Calculated properties

Task: estimate the r2SCAN result for cubic CdCoRh₂ (Fm-3m).
Answer: maximum atomic magnetic moment μ_max 2.43 μB, magnetic polarization J 0.75 T, magnitude of the spin polarization at the Fermi level 82 % and magnetic energy difference ΔE = E_other − EFM (lowest-energy other order) 206 meV per magnetic atom